Computed values

Crystal	System	Method	Remark	Surface stress along the 5.18 Å cell edge (tensile positive) [N/m]	Surface stress perpendicular to the 5.18 Å cell edge (tensile positive) [N/m]	Magnitude of the surface shear stress along the 5.18 Å cell edge [N/m]
unsupported 8-cation-layer HfO2 (-101) slab cleaved from the monoclinic P21/c phase	after adsorption of 3 HF per 35 Å² on each of the two surfaces	r²SCAN+rVV10	not checked against measurements	1.68	-0.25	0.00